Computed values

Task: estimate the DFT (r2SCAN) result for Al5 Ga1 Sb6 (Cm, No. 8).
Answer: calculated minimum direct energy gap 1.216 eV

Q: What does optB88-vdW give for Mg1 Se1 Te1 Zn1 (R3m, No. 160) (remark: doubtful: it includes the strain energy of another functional's geometry)?
A: The excess enthalpy over a mechanical mixture of R3m MgZnSe2 and R3m MgZnTe2 is 75.44 meV atom⁻¹.

Q: What does revTPSS give for the P_N defect (next to 1 Hf and 5 Zr) in Hf1 N3 Zr2 (I4/mmm, No. 139) (1 of 15 replaced)?
A: The DOS within ~0.4 eV of EF is 0.316 states/eV per atom.

Q: What does WC give for the (001) facet of rutile VO2 (P4_2/mnm, No. 136) (slab thickness = 6.8 Å)?
A: The surface energy per unit area is 1.47 J/m2.

Task: estimate the DFT-PBEsol result for Al1 As5 B1 Ga3 (R3m, No. 160) (remark: doubtful: it includes the strain energy of another functional's geometry).
Answer: excess enthalpy over a mechanical mixture of R3m Ga4BAs5 and R3m Al4BAs5 7.467 meV atom⁻¹

Q: What does DFT-PBEsol give for the (010) facet of C54 TiSi2 (Fddd, No. 70) (slab thickness = 6.1 Å)?
A: The work function is 4.74 eV.
As measured, TiSi2 (Fddd) has a work function of 3.95 eV.

Q: What does PBE+D3(BJ) give for a (100)-oriented film of C1 Cs1 N1 S1 (t ≈ 8 Å, outermost S atoms replaced with O)?
A: The IP is 5.23 eV.

Task: estimate the SevenNet-0 (machine-learned potential) result for Nb1 Ru6 Ti5 (I4/mmm, No. 139).
Answer: E_form -0.70 eV/atom

Q: What does DFT (r2SCAN) give for Ca1 Si8 Sr3 (C222, No. 21)?
A: The mean interatomic distance between calcium and its 12 nearest neighbouring atoms is 3.262 Å.

Task: estimate the PBEsol0 result for Al1 Co1 O3 (R-3, No. 148).
Answer: calculated widest DOS gap near the Fermi level EF 5.136 eV and calculated occupied-unoccupied gap 5.136 eV

Task: estimate the DFT-PBE result for the (110) facet of chalcopyrite-type ZnGeP2 (slab thickness = 3.8 Å).
Answer: calculated minimum direct energy gap 1.413 eV
When bulk ZnGeP2 (chalcopyrite, I-42d) is measured, the smallest direct gap is 2.37 eV (300 K, A transition, pseudodirect material).

Task: estimate the DFT-PBEsol result for the (111) facet of L12 AuCu3 (slab thickness = 6.4 Å).
Answer: surface energy per unit area 1.47 J/m2